Calculated properties

trigonal TaMoS3Se [P-3m1, trigonal], neutral vacancy on the molybdenum sublattice, 36-atom cell, μi = μi(pure element) by r2SCAN (remark: doubtful: it includes the strain energy of another functional's geometry) → energy of formation 5.95 eV
Ba2InGa7 [P-4m2], neutral Ga vacancy (site 4 of 5), 30-atom cell, from the pure elements by HSE06 (remark: doubtful: it includes the strain energy of another functional's geometry) → energy of formation 1.52 eV
orthorhombic In3AlAs2Sb2 [Fmm2, orthorhombic], neutral arsenic-on-aluminum antisite, 32-atom cell, μi = μi(pure element) by r²SCAN+D3(BJ) → energy of formation 2.02 eV
tetragonal MgCd2ZnSe4 [P-42m, tetragonal], neutral vacancy on the zinc sublattice, 32-atom cell, μi = μi(pure element) by PET-OMat-S+D3(BJ) (machine-learned potential) → energy of formation 3.41 eV
NaAuPbSe2 [P-1], neutral Se interstitial, 30-atom cell, from the pure elements by BLYP (remark: doubtful: it includes the strain energy of another functional's geometry) → energy of formation 1.55 eV
trigonal Zr4TiNbN6 [P3m1, trigonal], neutral vacancy on the titanium sublattice, 48-atom cell, μi = μi(pure element) by r2SCAN → energy of formation 2.71 eV
tetragonal Ca2InBi5 [I4/mmm, tetragonal], neutral indium-on-bismuth antisite (next to 8 Bi and 4 Ca), 32-atom cell, μi = μi(pure element) by HSE06 (remark: doubtful: it includes the strain energy of another functional's geometry) → energy of formation -0.14 eV
triclinic In4Ga3Te6Se [P-1, triclinic], neutral interstitial selenium, 28-atom cell, μi = μi(pure element) by PET-OMat-S (machine-learned potential) → energy of formation 0.86 eV
orthorhombic Mg5PdZn2 [Fmmm, orthorhombic], neutral vacancy on the magnesium sublattice (6-fold site), 32-atom cell, μi = μi(pure element) by r²SCAN+SOC (remark: doubtful: it includes the strain energy of another functional's geometry) → energy of formation 0.64 eV
orthorhombic Zn7SSe6 [Imm2, orthorhombic], neutral vacancy on the zinc sublattice (site 2 of 4), 28-atom cell, μi = μi(pure element) by optB88-vdW (remark: doubtful: it includes the strain energy of another functional's geometry) → energy of formation 3.36 eV
hexagonal Zr2Br3Cl3 [P-62m, hexagonal], neutral zirconium-on-bromine antisite, 24-atom cell, μi = μi(pure element) by r²SCAN+D3(BJ)+SOC → energy of formation 5.49 eV
monoclinic La5Pd5Zn2 [C2/m, monoclinic], neutral vacancy on the lanthanum sublattice (10-fold site), 36-atom cell, μi = μi(pure element) by r2SCAN → energy of formation 2.49 eV
hexagonal BaLaTe2 [P63/mmc, hexagonal], neutral vacancy on the lanthanum sublattice, 32-atom cell, μi = μi(pure element) by MACE-MPA-0 (machine-learned potential) → energy of formation 1.85 eV
monoclinic MgCoZn12 [C2/m, monoclinic], neutral vacancy on the zinc sublattice (site 2 of 4), 28-atom cell, μi = μi(pure element) by PET-OMat-S (machine-learned potential) → energy of formation 0.32 eV
triclinic Cd2P2O7 [P-1, triclinic], neutral interstitial lithium, 44-atom cell, μi = μi(pure element) by r²SCAN+D3(BJ)-ATM → energy of formation -0.28 eV
tetragonal Fe2CrCSn [P4/mmm, tetragonal], neutral chromium-on-tin antisite, 30-atom cell, μi = μi(pure element) by PBEsol (remark: doubtful) → energy of formation 0.21 eV